Computed values

* amorphous In-Ga-Zn-O (In:Ga:Zn = 1:2:1), Ga atom (neighbours O at 1.83, 1.85 and 1.89 Å; H at 1.60 Å; nearest metal Ga at 3.17 Å; 1.6 Å from the defect) at an O vacancy holding one H (charge 0; as H on metal; the missing O was bonded to 1 In, 2 Ga and 1 Zn; nearest metals Ga at 1.7 Å, In at 1.8 Å, Ga at 2.1 Å, Zn at 2.6 Å and Zn at 3.6 Å): HSE06 on r²SCAN geometries (remark: a learned potential made the glass; this form is never the stable one in HSE06) net s spin on the atom (in its PAW sphere) 0.026 electrons, net p spin on the atom (in its PAW sphere) 0.039 electrons, net d spin on the atom (in its PAW sphere) 0.005 electrons